Simulation summary

According to r2SCAN, face-centred cubic copper (110) surface beneath a thin melt-quenched ruthenium layer (layer atom density 30 per nm², sample mean (N = 2), simulation cell area 108 Å²) (remark: a learned potential made the layer) has a mean Cu-Ru bond length between added atoms and the substrate of 2.83 Å.